DFT results

rev-vdW-DF2 run on bare (111)-oriented nickel surface, ordered monolayer of the amine C10H6F17N (R-NH2 → RNH2*, R = 1H,1H,2H,2H-perfluorodecyl), molecular coverage 2.75 nm⁻², 1 per periodic cell (remark: not checked against measurements; uncertain by about 0.2 μB) finished: ΔM_spin of the FM slab upon adsorption = -0.3 μB per molecule